Within DD-PBE0 on HSE06 geometries, a N_O center in baddeleyite-type HfO₂ (charge +2, spin 1/2, on the O site with 3 Hf at a mean 2.08 Å, about C1 symmetry, nucleus: O with 3 Hf at 2.05 to 2.11 Å, 2.71 Å from the atom with the most spin) is found to have an isotropic ¹⁷O hyperfine coupling a of -8.60 MHz, an axial ¹⁷O hyperfine coupling b (A∥ = a + 2b) of -4.92 MHz, a quadrupole coupling eQVzz/h of ¹⁷O of -0.88 MHz and a net spin on the atom (in its Voronoi cell) of 0.028 electrons.